| Formula | Space group | System | Functional | Remark | Mean electronic relative permittivity |
|---|---|---|---|---|---|
| zinc metatitanate (ZnTiO3) | Pnma, orthorhombic | cell parameters taken from ZnZrO3 | PBEsol | doubtful: a control may not isolate what it is meant to, or may not be quite as described | 7.170 |